crystal; case; method; remark; Ge dopant formation energy with rutile GeO2 as source and monoclinic HfO2 as sink [eV per Ge]
free-standing (111) slab of monoclinic (P21/c) Hf0.5Zr0.5O2 with 6 cation layers; Hf and Zr in alternate planes, bare, doped with 1 Ge for Hf per 49 Å² cell, dopants in the outermost cation layer; one-shot HSE06 on r2SCAN+rVV10 orbitals and geometries; "not checked against measurements; includes a lasting rearrangement of the host"; 0.075